HSE06 predicts that CaLiBi in I4/mmm (on the lattice of CaMgBi) (remark: without LO-TO splitting) has a highest-frequency Γ mode without LO–TO splitting of 282 1/cm.
PBEsol gives InKS2 in I-4m2 a hole effective mass (harmonic mean over directions) of 1.129 m₀, a polycrystalline shear modulus in the Voigt-Reuss-Hill approximation of 15.11 GPa, a Hill-averaged Young's modulus of 39.54 GPa, an elastic constant C11 of 83.95 GPa and an elastic constant C12 of 5.67 GPa.